Simulation summary

Ta3Sn (space group P4/mmm), As on the Sn site (AsSn), sublattice concentration 1/8
functional: DFT (r2SCAN)
energy of substitution: -0.19 eV

hexagonal zinc metatitanate
functional: PBEsol+DMFT
maximum dynamically screened moment of a d shell in the paramagnetic state: 0.019 Bohr magnetons
maximum short-time (τ = 0) d-shell moment: 1.171 Bohr magnetons

AsNO (space group Cc)
functional: DFT (PBEsol)
volume: 15.2 Å^3/atom

ReOCl4 (space group I4)
functional: optB86b-vdW
largest local magnetic moment (spin contribution): 0.680 Bohr magnetons

Mg2Mo4NiRh5 (space group I4/mmm)
functional: DFT (PBEsol)
density of states within about 0.4 eV of the Fermi energy: 0.670 states/eV per atom
ΔE_mix vs. P4/mmm MgMo2Rh3 and P4/mmm MgMo2Ni3: 10.58 meV per atom

ordered Mg0.5Cd0.25Zn0.25S(010) surface (space group Cm), 6.0 Å thin film
functional: PET-OMAD-S (machine-learned potential)
surface energy: 0.51 J/m^2

Cs3Rb2I5 (space group C2/m)
functional: PET-MAD-S 1.6 (machine-learned potential)
ΔE_f: -1.88 eV/atom

Zr2AuC (space group P63/mmc), Si substituting for C, 1 in 8
functional: SOGGA
density of states within about 0.4 eV of the Fermi energy: 0.686 states/eV per atom

Tl2SeBr6(101) surface (space group I4/m), 5.9 Å thin film
functional: DFT (LDA)
remark: doubtful: it includes the strain energy of another functional's geometry
surface energy: 0.09 J/m^2

YNi2Ge(10-10) surface (space group P63/mmc), 10.5 Å thin film
functional: DFT (PBEsol)
surface energy: 2.02 J/m^2

HfTa2Mn3 (space group P4/mmm)
functional: DFT (PBEsol)
volume: 14.3 Å^3/atom

TiIr2Ga (space group I4/mmm)
functional: r2SCAN+SOC
ΔE_f: -0.85 eV/atom

Zr2TiMnS6 (space group R3), neutral Zr monovacancy (VZr) (site 1 of 2), 30-atom supercell
functional: DFT (r2SCAN)
density of states within about 0.4 eV of the Fermi energy: 0.296 states/eV per atom
DOS spin polarization near E_F: -18.76 %
total spin moment per cell: 12.9 Bohr magnetons
largest local magnetic moment (spin contribution): 4.139 Bohr magnetons

Pd4Au3Al (space group I4/mmm), neutral Au vacancy (next to 4 Al and 8 Pd), 32-atom cell
functional: HISS
density of states within about 0.4 eV of the Fermi energy: 0.199 states/eV per atom

tantalum tetratelluride (space group Cccm), Co on the Ta site (CoTa), sublattice concentration 1/8
functional: optPBE-vdW
total spin moment per cell: 2.001 Bohr magnetons
largest local magnetic moment (spin contribution): 1.473 Bohr magnetons

HfZrN(11-20) surface (space group P3m1), 11.3 Å thin film
functional: DFT (r2SCAN)
surface energy: 2.19 J/m^2